[r²SCAN] NbWSe4, sheet (remark: doubtful: it includes the strain energy of another functional's geometry): E_form = -0.76 eV/atom
[GGA-PBEsol] HfNb3C4 (Pmmn): E_form = -0.61 eV/atom
[GGA-PBEsol] BN (F-43m): E_form = -1.36 eV/atom; vs experimental value: formation enthalpy = -266.1 kJ/mol (cubic (c-BN), 298 K)
[GGA-PBE] tetragonal LaBi2O4Br (P4/mmm): E_form = -1.99 eV/atom
[GGA-PBEsol] monoclinic Ge2Sb2Se2Te3 (Cm) (remark: doubtful: it includes the strain energy of another functional's geometry): E_form = -0.09 eV/atom
[LDA] CuSn8Sb (C222) (remark: doubtful: it includes the strain energy of another functional's geometry): E_form = 0.05 eV/atom
[GGA-PBE] BiTaSe4 (C2/c): E_form = -0.48 eV/atom
[r²SCAN] orthorhombic HfVMn (Imma) (remark: doubtful: it includes the strain energy of another functional's geometry): E_form = -0.10 eV/atom